DFT results

With r²SCAN+rVV10, we obtain for amorphous indium zinc germanium oxide (Zn/(In+Zn+Ge) = 0.13, Ge/(In+Zn+Ge) = 0.1) (remark: a learned potential made the glass) a κ_min (Cahill-Pohl, 300 K) of 0.87 W/mK, a high-T Cahill-Watson-Pohl minimum thermal conductivity of 0.96 W/mK, a compressional wave velocity of 4.79 km/s and a transverse elastic wave velocity of 2.43 km/s.
Calculations on amorphous silicon magnesium oxide (Mg/(Si+Mg) = 0.39) with a learned potential yield a specific mass of 2.510 g cm⁻³, a number density of 75.345 atoms/nm³ and a mean coordination number (CN) of cations of 4.274.
With HSE06, we obtain for a C_{Al} center in amorphous AlNO (atomic ratio Al:N:O = 42.9:14.3:42.9) (remark: this method missed its lab check in oxides; a learned potential made the glass) a std. dev. over sites, vertical level vs. VBM, 0 → +1 of 1.10 eV and a std. dev. over sites, vertical level vs. VBM, 0 → -1 of 1.11 eV.
With r²SCAN+rVV10, we obtain for amorphous Si–O–H (75 at.% Si, 9 at.% O and 16 at.% H, ρ = 2.196 g/cm³) (remark: a learned potential made the glass) a tensile modulus of 93.044 GPa, a mean coordination of 3.775, a mean bond length ⟨d⟩ of 2.265 Å, a per-atom formation energy of -0.173 eV/atom and a calculated pressure of 1.260 GPa.
With r²SCAN+rVV10, we obtain for amorphous Ta48Ti26W26 oxide (remark: a learned potential made the glass) a κ_min (Cahill-Pohl, 300 K) of 0.73 W/mK, a high-T Cahill-Watson-Pohl minimum thermal conductivity of 0.78 W/mK, a compressional wave velocity of 3.83 km/s and a transverse elastic wave velocity of 2.19 km/s.
Calculations on amorphous Al30Si30Mg26P14 oxide with r²SCAN+rVV10 (remark: a learned potential made the glass) yield a phonon heat capacity C_v(100 K) in the harmonic approximation of 0.266 J/g·K, a phonon heat capacity C_v(150 K) in the harmonic approximation of 0.433 J/g·K, a phonon heat capacity C_v(200 K) in the harmonic approximation of 0.573 J/g·K, a phonon heat capacity C_v(250 K) in the harmonic approximation of 0.687 J/g·K, a phonon heat capacity C_v(300 K) in the harmonic approximation of 0.780 J/g·K and a phonon heat capacity C_v(400 K) in the harmonic approximation of 0.914 J/g·K.
Calculations on amorphous aluminum zirconium tantalum oxide (Zr/(Al+Zr+Ta) = 0.13, Ta/(Al+Zr+Ta) = 0.05) with r²SCAN+rVV10 (remark: a learned potential made the glass) yield an optical dielectric constant of 3.23 and an ε_static of 10.9.
With r²SCAN+rVV10, we obtain for amorphous Ta83Hf11Ti6 oxide (remark: a learned potential made the glass) an optical dielectric constant of 4.27 and an ε_static of 19.3.
With r²SCAN with HSE06's shift, we obtain for amorphous In66Mg29Ge5 oxide (remark: a learned potential made the glass) an index of refraction (n) for 633 nm light of 2.020.
With r²SCAN+rVV10, we obtain for amorphous As–Te–Se (37 at.% As, 17 at.% Te and 46 at.% Se) (remark: a learned potential made the glass) a phonon heat capacity C_v(500 K) in the harmonic approximation of 0.286 J/g·K and a phonon heat capacity C_v(600 K) in the harmonic approximation of 0.287 J/g·K.
Calculations on amorphous zinc tin gallium oxide (Sn/(Zn+Sn+Ga) = 0.19, Ga/(Zn+Sn+Ga) = 0.07) with r²SCAN+rVV10 (remark: a learned potential made the glass) yield a gravimetric density of 5.816 g cm⁻³, a tensile modulus of 102.517 GPa, a cation coordination number (mean) of 4.479, a mean bond length ⟨d⟩ of 1.998 Å and a per-atom formation energy of -1.641 eV/atom.
Calculations on amorphous SiLaON (30.2 at.% Si, 9.5 at.% La, 31.3 at.% O and 28.9 at.% N) with r²SCAN+rVV10 (remark: a learned potential made the glass) yield a phonon heat capacity C_v(500 K) in the harmonic approximation of 0.655 J/g·K and a phonon heat capacity C_v(600 K) in the harmonic approximation of 0.694 J/g·K.
With r²SCAN+rVV10, we obtain for amorphous Y33Ti28Si20Ta19 oxide (remark: a learned potential made the glass) a gravimetric density of 5.022 g cm⁻³, a tensile modulus of 96.740 GPa, a cation coordination number (mean) of 5.673, a mean bond length ⟨d⟩ of 2.053 Å and a per-atom formation energy of -3.371 eV/atom.
With r²SCAN with HSE06's shift, we obtain for amorphous Ge33S47Se20 (remark: a learned potential made the glass) an index of refraction (n) for 1550 nm light of 2.133.
With r2SCAN, we obtain for amorphous Fe–Co–B (42 at.% Fe, 34 at.% Co and 24 at.% B) (remark: a learned potential made the glass) a phonon heat capacity C_v(100 K) in the harmonic approximation of 0.225 J/g·K, a phonon heat capacity C_v(150 K) in the harmonic approximation of 0.326 J/g·K, a phonon heat capacity C_v(200 K) in the harmonic approximation of 0.390 J/g·K, a phonon heat capacity C_v(250 K) in the harmonic approximation of 0.431 J/g·K, a phonon heat capacity C_v(300 K) in the harmonic approximation of 0.458 J/g·K and a phonon heat capacity C_v(400 K) in the harmonic approximation of 0.490 J/g·K.
Calculations on amorphous As–P–Se (13 at.% As, 9 at.% P and 78 at.% Se) with r²SCAN with HSE06's shift (remark: a learned potential made the glass; this method failed a lab check: Tauc gap, between like materials) yield a theoretical optical gap E_opt from Tauc extrapolation of 1.501 eV.
With r²SCAN+rVV10, we obtain for amorphous As–Se (5 at.% As and 95 at.% Se) (remark: a learned potential made the glass; its conductivities tend to be high) a κ_min (Cahill-Pohl, 300 K) of 0.22 W/mK, a high-T Cahill-Watson-Pohl minimum thermal conductivity of 0.23 W/mK, a compressional wave velocity of 1.96 km/s and a transverse elastic wave velocity of 1.02 km/s.
With r²SCAN+rVV10, we obtain for amorphous Ta82Si18 oxide (remark: a learned potential made the glass) an optical dielectric constant of 3.84 and an ε_static of 16.3.
Calculations on amorphous lanthanum titanium oxide (Ti/(La+Ti) = 0.24) with r²SCAN with HSE06's shift (remark: a learned potential made the glass) yield a theoretical optical gap E_opt from Tauc extrapolation of 4.729 eV and an index of refraction (n) for 633 nm light of 2.098.
Calculations on amorphous LaZrAlON (17.9 at.% La, 13 at.% Zr, 9.7 at.% Al, 43.4 at.% O and 16 at.% N) with r²SCAN with HSE06's shift (remark: a learned potential made the glass) yield a theoretical optical gap E_opt from Tauc extrapolation of 3.759 eV and an index of refraction (n) for 633 nm light of 2.188.
With HSE06, we obtain for electrons trapped by the film itself in amorphous WO (atomic ratio W:O = 25:75) (site-averaged) (remark: this method failed its lab check; a learned potential made the glass; often metastable) a trap level E_t − E_v (1−/2−) of 3.82 eV and a trap depth E_c − E_t (1−/2−) of -0.05 eV.
Calculations on amorphous Ta50Ba30Al20 oxide with r²SCAN+rVV10 (remark: a learned potential made the glass; this method failed its lab check; its conductivities tend to be low) yield an Allen–Feldman κ at 100 K of 0.301 W/mK, an Allen–Feldman κ at 150 K of 0.389 W/mK, an Allen–Feldman κ at 200 K of 0.453 W/mK, an Allen–Feldman κ at 250 K of 0.501 W/mK, an Allen–Feldman κ at 400 K of 0.583 W/mK and an Allen–Feldman κ at 500 K of 0.611 W/mK.
With r²SCAN+rVV10, we obtain for amorphous Ge–Te–Se (23 at.% Ge, 29 at.% Te and 48 at.% Se) (remark: a learned potential made the glass; this method failed its lab check; its conductivities tend to be low) an Allen–Feldman κ at 100 K of 0.114 W/mK, an Allen–Feldman κ at 150 K of 0.119 W/mK, an Allen–Feldman κ at 200 K of 0.121 W/mK, an Allen–Feldman κ at 250 K of 0.122 W/mK, an Allen–Feldman κ at 400 K of 0.123 W/mK and an Allen–Feldman κ at 500 K of 0.124 W/mK.
Calculations on amorphous Al85Y15 oxide with r²SCAN+rVV10 (remark: a learned potential made the glass; this method failed its lab check; its conductivities tend to be low) yield a thermal conductivity at 300 K from Allen-Feldman theory of 1.29 W/mK and a 300 K thermal diffusivity of 0.530 mm²/s.